According to OFR2, HfTaGaC (P-3m1) has a DOS within ~0.2 eV of E_F of 0.290 states/eV per atom.